Calculated properties

Crystal  Space group  Case  observed  Functional  Remark  CBM effective mass [m₀]
N-Nb$_2$O$_5$  C2/m, #12  -3.6% biaxial strain in the (001) plane  unstrained Nb2O5 (phase not stated): electron mass = 3 m_e (density-of-states)  PBEsol  doubtful: the cell isn't fully relaxed  0.80
rhombohedral Sn$_2$GeS$_6$  R$\bar{3}$, #148  at 3 GPa  -  r2SCAN+rVV10  -  0.36
orthorhombic GeS  Pnma  +5.4% shear strain between [010] and [001]  -  r²SCAN  -  0.32
delafossite AlAgO$_2$  R$\bar{3}$m, #166  -  -  SCAN  -  0.52